First-principles data

At the DFT (PBEsol) level, GdSeO3Cl in Pnma shows a largest spin moment on one atom of 6.848 μB.
According to HISS, hexagonal gadolinia has a largest spin moment on one atom of 6.914 μB.